First-principles data

a regular Ge-Ge bond with added 2 H near the interface of GeO2 on Ge(001), 1.1 Å into the Ge from interface 1 / DFT-HSE06 (remark: one site in one model; one charge is only metastable; the passivant doesn't stay bonded at the defect; its depth differs with its charge; this method missed its lab check) / (+1/0) charge transition level above the Ge VBM: -0.04 eV